Computed values

crystal; functional; remark; W_sep [J m⁻²]
Al (111) on a RuGa2 (010) substrate; r²SCAN+rVV10; this method failed a lab check: work of separation; 2.67